Computed values

| formula | symmetry | functional | remark | result | experimental value |
|---|---|---|---|---|---|
| Heusler TiRu2Si (331) | - | DFT (r2SCAN) | - | surface formation energy 3.0 J m⁻² | - |
| Ti4Ge3 (321) | I-43d, No. 220 | DFT (PBEsol) | - | surface formation energy 2.1 J m⁻² | - |
| Al2RhLi (111) | Fm-3m, No. 225 | PET-MAD, on structures that it relaxed and DFT didn't | on (111), next to Al and Rh | activation energy for dissociative chemisorption of H2(g) (ML potential energies and geometries) 0.55 eV; E_TS for H2 dissociation (relaxed and evaluated with an ML potential) 0.55 eV | - |
| T12-Si | - | DFT (r2SCAN) | - | average surface energy of the equilibrium crystal shape 1.39 J m⁻²; percentage area of the main crystallographic form in the equilibrium habit 39 %; ECS flatness 1.03; degree of elongation of the equilibrium particle shape 1; equilibrium crystal shape (ECS) sphericity Ψ 0.97; E_form (5 nm NP) 0.281 eV per atom | Si (Fd-3m): surface energy 1.24 J/m² |